Calculated properties

DFT-LDA run on orthorhombic CoSc3C4 (Immm), under biaxial strain of -2% in the (001) plane finished: near-Fermi-level density of states (DOS, window half-width ≈ 0.2 eV) = 0.393 states/eV per atom
DFT (PBE) run on tetragonal Pd2LaAs2 (I4/mmm) finished: near-Fermi-level density of states (DOS, window half-width ≈ 0.2 eV) = 0.337 states/eV per atom
DFT (PBE) run on tetragonal WRuN2 (P4/mmm) finished: near-Fermi-level density of states (DOS, window half-width ≈ 0.2 eV) = 0.774 states/eV per atom, average vF = 3.800 10⁵ m/s
r2SCAN+D3(BJ) run on AuScNI (R3m), on the lattice of AuGaNI finished: near-Fermi-level density of states (DOS, window half-width ≈ 0.2 eV) = 1.004 states/eV per atom, average vF = 2.796 10⁵ m/s
PW91 run on InAlSTe2, sheet finished: near-Fermi-level density of states (DOS, window half-width ≈ 0.2 eV) = 0.287 states/eV per atom
DFT (PBE) run on orthorhombic Ta3CN2 (Amm2), under biaxial strain of +0.5% in the (010) plane (remark: doubtful: the average over energy may be far from the value at the Fermi level itself, and can even change the other way) finished: near-Fermi-level density of states (DOS, window half-width ≈ 0.2 eV) = 0.220 states/eV per atom
DFT-LDA run on ZnSiS3, sheet finished: near-Fermi-level density of states (DOS, window half-width ≈ 0.2 eV) = 0.222 states/eV per atom
DFT (PBE) run on KYCuO3 (Imm2), on the lattice of KScCuO3 finished: near-Fermi-level density of states (DOS, window half-width ≈ 0.2 eV) = 0.146 states/eV per atom
DFT (PBE) run on tetragonal Ru3NbTa2 (P4/mmm), (001)-plane biaxial strain: -3%, cell clamped out of plane finished: near-Fermi-level density of states (DOS, window half-width ≈ 0.2 eV) = 0.855 states/eV per atom, strain-induced change in total energy = 51.65 meV atom⁻¹, average in-plane stress (tensile positive) = -17.70 GPa
DFT (PBE) run on rhombohedral VNb4C5 (R-3m) finished: near-Fermi-level density of states (DOS, window half-width ≈ 0.2 eV) = 0.421 states/eV per atom
revPBE run on orthorhombic TiCaAsBr (Pmm2) finished: near-Fermi-level density of states (DOS, window half-width ≈ 0.2 eV) = 0.672 states/eV per atom, average vF = 2.706 10⁵ m/s, spin polarisation in the vicinity of the Fermi level = 82.40 %, maximum local spin moment = 1.768 Bohr magnetons
r2SCAN meta-GGA run on Ag2Cu3NiSn2 (Pm) finished: near-Fermi-level density of states (DOS, window half-width ≈ 0.2 eV) = 0.330 states/eV per atom
rev-vdW-DF2 run on Pt3SSe5 (P3m1), -1.5% uniaxial strain along [11-20] finished: near-Fermi-level density of states (DOS, window half-width ≈ 0.2 eV) = 0.155 states/eV per atom, strain-induced change in total energy = 1.670 meV atom⁻¹, uniaxial stress (tension positive) = -1.786 GPa
DFT (PBEsol) run on hexagonal ZnNi4La (P-6m2) finished: near-Fermi-level density of states (DOS, window half-width ≈ 0.2 eV) = 0.735 states/eV per atom
SCAN run on TaWN2 (P3m1), +2% uniaxial strain along [0001] finished: near-Fermi-level density of states (DOS, window half-width ≈ 0.2 eV) = 0.763 states/eV per atom, average vF = 2.622 10⁵ m/s, strain-induced change in total energy = 4.998 meV atom⁻¹, uniaxial stress (tension positive) = 6.381 GPa
DFT (PBEsol) run on rhombohedral Mo2CB (R-3m) finished: near-Fermi-level density of states (DOS, window half-width ≈ 0.2 eV) = 0.376 states/eV per atom, average vF = 4.039 10⁵ m/s